First-principles data

formula; case; functional; remark; result
low-cristobalite SiO2 (101) facet terminated by single silanols at 4.9/nm²; "surface O atom (bonded to Si, and to Hf of the adsorbate; 0.3 Å below the adsorbate-free surface's top heavy atom) beside the adsorbed product of the step Hf-O-H* + SiH3(NiPr2) → Hf-O-SiH3* + HNiPr2 (earlier: HfCl4 binds at O-H and loses Cl as HCl, then H2O replaces the grafted group's Cl with OH, releasing HCl (three times)), surface coverage 0.61 nm⁻²"; r²SCAN+rVV10; the product may have lower forms; "bond length O-Si 1.61 Å; bond length O-Hf (to the adsorbate) 1.94 Å"
(2×1)-reconstructed Si(100) surface with one Si–OH and one Si–H per dimer, all Si–OH on the same side of the row; "surface O atom (bonded to Si, and to Zr of the adsorbate; 0.1 Å above the adsorbate-free surface's top heavy atom) beside reacted ZrCp(NMe2)3 (turned into C11H24N3Zr (with H from the slab, on O)), surface coverage 0.85 nm⁻²"; r²SCAN+rVV10; other products may be lower; "bond length O-Si 1.63 Å; bond length O-Zr (to the adsorbate) 2.03 Å"